Calculated properties

the aqueous cleavage of the Ta-O bond of TaO(OH)2-OTaO(OH)2 (a cluster model of Ta2O5) by F⁻ (3 further explicit waters, etchant at 1 mol/L, a path on which the metal first binds the new group) was studied in ωB97M-V/C-PCM//B3LYP-D4 (remark: this method missed its lab check; includes the metal's uptake of water; the metal may hold too few waters; forms with a further bridge, which can be much lower, were left out), where its Gibbs energy of the reactant complex relative to the separated reactants (25 °C) equals -97.3 kJ/mol, its Gibbs energy of the first transition state relative to the separated reactants (Ta-F forms, 25 °C) equals -80.0 kJ/mol, its Gibbs energy of the intermediate relative to the separated reactants (with the bond whole and a new group other than water on the metal, 25 °C) equals -143.1 kJ/mol, its Gibbs energy of the second transition state relative to the separated reactants (Ta-O breaks, 25 °C) equals -75.0 kJ/mol and its Gibbs energy of the product complex relative to the separated reactants (25 °C) equals -122.9 kJ/mol.
hydrolytic scission, facilitated by aqueous H3PO4, of the silicon–nitrogen bond in SiH2(NH2)-NHSiH3 (a cluster representing hydrogen-rich nitride or polysilazane) (3 extra explicit H2O, [etchant] = 1 M, associative pathway) was studied in r2SCAN-D4/SMD//B3LYP-D4 (remark: this method missed its lab check), where its Gibbs energy of the reactant complex relative to the separated reactants (25 °C) equals -0.1 kJ/mol, its Gibbs energy of the first transition state relative to the separated reactants (Si-O forms, 25 °C) equals 8.9 kJ/mol, its Gibbs energy of the first intermediate relative to the separated reactants (adduct, 25 °C) equals -30.1 kJ/mol, its Gibbs energy of the second transition state relative to the separated reactants (2 H transfers, 25 °C) equals -7.8 kJ/mol, its Gibbs energy of the second intermediate relative to the separated reactants (adduct, 25 °C) equals -41.2 kJ/mol and its Gibbs energy of the third transition state relative to the separated reactants (Si-O forms, 25 °C) equals -10.5 kJ/mol.
Within LC-ωPBE-D3(BJ)/SMD//B3LYP-D4, wet-chemical Si-H bond oxidation by aqueous H2O2 in a Si(GeH3)3-H cluster representing SiGe (3 additional explicit water molecules, 1 M etchant, stepwise oxidation) (remark: this method missed its lab check) is found to have a Gibbs energy of the reactant complex relative to the separated reactants (25 °C) of 25.2 kJ/mol, a Gibbs energy of the intermediate relative to the separated reactants (adduct, 25 °C) of 112.5 kJ/mol, a Gibbs energy of the second transition state relative to the separated reactants (H-O forms, Si-H breaks and O-O breaks, 25 °C) of 167.3 kJ/mol and a Gibbs energy of the product complex relative to the separated reactants (25 °C) of -386.1 kJ/mol.
Si–H oxidation in Si(SiH3)3–H (Si cluster model) by HOCl(aq) (3 extra explicit waters, c(etchant) = 1 mol/L, oxidation in one step) was studied in LC-ωPBE-D3(BJ)/SMD//B3LYP-D4 (remark: this method missed its lab check), where its Gibbs energy of the reactant complex relative to the separated reactants (25 °C) equals 28.4 kJ/mol, its Gibbs energy of the transition state relative to the separated reactants (Si-O forms, H-O forms, Si-H breaks, O-Cl breaks and 2 H transfers, 25 °C) equals 170.2 kJ/mol and its Gibbs energy of the product complex relative to the separated reactants (25 °C) equals -316.5 kJ/mol.